{"formula": "gaseous [BH2Et]2", "xc": "PBE0-D3(BJ)", "dipole moment [D]": 0.00, "HOMO eigenvalue [eV]": -8.45, "theoretical E_gap (HOMO-LUMO) [eV]": 8.24, "zero-point vibrational energy [kJ mol⁻¹]": 468.7, "S⦵(298 K) [J/(mol K)]": 364, "harmonic frequency of the strongest IR band [cm-1]": 1714}
{"formula": "gaseous SbH2(OiPr)", "case": "name: dihydrido(isopropoxo)antimony", "xc": "ωB97M-V without VV10//ωB97X-D3(BJ)", "dipole moment [D]": 1.01}
{"formula": "gaseous SiBr2I", "case": "name: dibromoiodosilyl radical", "xc": "ωB97M-V without VV10//ωB97X-D3(BJ)", "dipole moment [D]": 0.48}
{"formula": "gaseous In(CF3)Cl2", "xc": "PBE0-D3(BJ)", "dipole moment [D]": 0.46, "HOMO eigenvalue [eV]": -9.02, "theoretical E_gap (HOMO-LUMO) [eV]": 6.50, "zero-point vibrational energy [kJ mol⁻¹]": 40.6, "S⦵(298 K) [J/(mol K)]": 420, "harmonic frequency of the strongest IR band [cm-1]": 1137}